Simulation summary

zirconium(IV) telluride [P-3m1], Zr-site Ta (Ta(Zr)), 11.1% Ta-doped, under +1.5% (0001) epitaxial strain / PBE+D3(BJ) / density of electronic states g(E) within roughly 0.4 eV on either side of the Fermi level 0.361 states/eV per atom
IrRu2HfO8 [Pmmm], neutral vacant O site (Va(O)) (next to 1 Hf and 2 Ru), supercell of 24 atoms / DFT-PBE / density of electronic states g(E) within roughly 0.4 eV on either side of the Fermi level 0.585 states/eV per atom
Co2Ru [P-3m1] / WC (remark: not the ground state) / density of electronic states g(E) within roughly 0.4 eV on either side of the Fermi level 1.437 states/eV per atom / degree of spin polarisation around E_F -18.99 % / highest spin magnetic moment among all atomic sites 1.339 Bohr magnetons
Ge7C [P-43m], As substituting for C, 1 in 4 / GFN1-xTB (tight binding) / density of electronic states g(E) within roughly 0.4 eV on either side of the Fermi level 0.135 states/eV per atom